Simulation summary

Formula  Symmetry  Case  Theory  Result
ZnIn2SeS3  Cm, no. 8  -  HSE06  hole mass (harmonic mean over directions) 0.469 m_e; energy of mixing from ZnIn2Se4 and ZnIn2S4 in the P-42m structure 2.966 meV/atom
Sn3GeO8  Immm  (010) surface, 9.9 Å film  HSE06  mean distance to the nearest neighbour 1.930 Å; distance between the film's outermost nuclei 9.323 Å; shortest distance between two atoms 1.815 Å
KSc2F7  Cmmm, no. 65  -  PBEsol  calculated widest gap near the Fermi level 5.863 eV; calculated gap between filled and empty levels 5.863 eV
SrMgZn  -  film with its surfaces parallel to the (001) planes, ca. 8 Å thick, in the ordered crystal's own setting, outermost Sr sites occupied by Eu  LDA+U+SOC  net magnetic moment 2.38 μB/atom